{"compound": "Fe(110) with a β-W(110) overlayer", "method": "r²SCAN+rVV10", "interface separation energy [J m⁻²]": 5.03, "minimum distance across the interface d_min [Å]": 2.38, "contact potential difference Φ(W) − Φ(Fe) [eV]": -0.320}
{"compound": "Ag2SeO4(011) with a ScAlN2(010) [wurtzite (10-10)] overlayer", "method": "r²SCAN+rVV10", "interface separation energy [J m⁻²]": 1.88, "minimum distance across the interface d_min [Å]": 2.10, "interface dipole potential [eV]": -1.44}
{"compound": "Bi2Te2Se(0001) with a MgO(100) overlayer", "method": "r²SCAN+rVV10", "interface separation energy [J m⁻²]": 0.314, "minimum distance across the interface d_min [Å]": 3.36, "interface dipole potential [eV]": -0.386}
{"compound": "Cu(100) with an AuZn(100) overlayer, lattice match 4", "method": "r²SCAN+rVV10", "interface separation energy [J m⁻²]": 2.89, "minimum distance across the interface d_min [Å]": 2.36, "contact potential difference Φ(AuZn) − Φ(Cu) [eV]": -0.304}
{"compound": "InGaP2(112) [zincblende (110)] with an Al(110) overlayer", "method": "r²SCAN+rVV10", "remark": "this method failed a lab check: work of separation", "interface separation energy [J m⁻²]": 1.22}
{"compound": "Cu3Al(021) with a TiAlN2(001) [rock salt (100)] overlayer", "method": "r²SCAN+rVV10", "interface separation energy [J m⁻²]": 2.20, "minimum distance across the interface d_min [Å]": 2.12, "contact potential difference Φ(TiAlN2) − Φ(Cu3Al) [eV]": -3.08}
{"compound": "Ti5Si4(101) with a Pd2Ge(10-10) overlayer", "method": "r²SCAN+rVV10", "interface separation energy [J m⁻²]": 3.62, "minimum distance across the interface d_min [Å]": 2.30, "contact potential difference Φ(Pd2Ge) − Φ(Ti5Si4) [eV]": 0.203}
{"compound": "P-3m1 TiSe2(0001) on F-43m CdS(100), fit 2", "method": "r²SCAN+rVV10", "remark": "this method failed a lab check: work of separation", "interface separation energy [J m⁻²]": 0.333}
{"compound": "Bi(0001) deposited on Ga-terminated Ti2GaC(0001)", "method": "r²SCAN+rVV10", "work of interfacial separation per unit area [J m⁻²]": 0.850, "min(W_sep, 2γ_metal) [J m⁻²]": 0.622, "angle of contact [degrees]": 0, "equilibrium interface separation deq [Å]": 2.40}
{"compound": "Cu2HgSiSe4(010) with a BaSi2O5(100) overlayer", "method": "r²SCAN+rVV10", "interface separation energy [J m⁻²]": 0.223, "minimum distance across the interface d_min [Å]": 3.25, "interface dipole potential [eV]": -0.170}
{"compound": "Si(110) with an orthorhombic CsPbBr3(010) overlayer, lattice match 2", "method": "r²SCAN+rVV10", "interface separation energy [J m⁻²]": 0.920, "minimum distance across the interface d_min [Å]": 2.25, "interface dipole potential [eV]": 0.773}
{"compound": "KMgF3(100) with a SrTiO3(100) overlayer", "method": "r²SCAN+rVV10", "interface separation energy [J m⁻²]": 1.96, "minimum distance across the interface d_min [Å]": 1.97, "interface dipole potential [eV]": -0.813}
{"compound": "Te(10-10) with a monoclinic ZrO2(110) overlayer", "method": "r²SCAN+rVV10", "interface separation energy [J m⁻²]": 0.465, "minimum distance across the interface d_min [Å]": 2.23, "interface dipole potential [eV]": -0.322}
{"compound": "hexagonal CdSe(0001)A with a TaB2(10-11) overlayer", "method": "r²SCAN+rVV10", "remark": "this method failed a lab check: work of separation", "interface separation energy [J m⁻²]": 1.05}
{"compound": "Ru(10-10) with an YGe(001) overlayer", "method": "r²SCAN+rVV10", "interface separation energy [J m⁻²]": 3.43, "minimum distance across the interface d_min [Å]": 2.49, "contact potential difference Φ(YGe) − Φ(Ru) [eV]": -1.60}
{"compound": "Nb3Au(100) with a TaC(100) overlayer", "method": "r²SCAN+rVV10", "interface separation energy [J m⁻²]": 3.28, "minimum distance across the interface d_min [Å]": 2.30, "contact potential difference Φ(TaC) − Φ(Nb3Au) [eV]": -0.754}
{"compound": "La2Si2O7(011) with a PrAlO3(10-14) overlayer, lattice match 2", "method": "r²SCAN+rVV10", "interface separation energy [J m⁻²]": 1.12, "minimum distance across the interface d_min [Å]": 2.27, "interface dipole potential [eV]": 2.13}
{"compound": "Ima2 Ca2Ga2O5(010) on R-3c Al2O3(01-12)", "method": "r²SCAN+rVV10", "interface separation energy [J m⁻²]": 1.98, "minimum distance across the interface d_min [Å]": 1.81, "interface dipole potential [eV]": -0.494}
{"compound": "R-3m AgScO2(01-12) on P-3m1 MgI2(01-11), fit 3", "method": "r²SCAN+rVV10", "interface separation energy [J m⁻²]": 0.492, "minimum distance across the interface d_min [Å]": 1.97, "interface dipole potential [eV]": -0.819}
{"compound": "Nb6C5(021) with a Sn(110) overlayer", "method": "r²SCAN+rVV10", "interface separation energy [J m⁻²]": 2.04, "minimum distance across the interface d_min [Å]": 2.32, "contact potential difference Φ(Sn) − Φ(Nb6C5) [eV]": 1.09}
{"compound": "SrTe(100) with a TaMoN(001) overlayer", "method": "r²SCAN+rVV10", "remark": "this method failed a lab check: work of separation", "interface separation energy [J m⁻²]": 0.646}
{"compound": "Fm-3m TiN(100) on P4/mmm K2PdCl4(001)", "method": "r²SCAN+rVV10", "remark": "this method failed a lab check: work of separation", "interface separation energy [J m⁻²]": 0.614}
{"compound": "Ba2SnO4(001) with a Sn(110) overlayer", "method": "r²SCAN+rVV10", "remark": "this method failed a lab check: work of separation", "interface separation energy [J m⁻²]": 0.650}
{"compound": "Al(111) deposited on SrF2(110)", "method": "r²SCAN+rVV10", "remark": "this method failed a lab check: a work of adhesion's change between two substrates", "work of interfacial separation per unit area [J m⁻²]": 0.540, "min(W_sep, 2γ_metal) [J m⁻²]": 0.542, "angle of contact [degrees]": 118}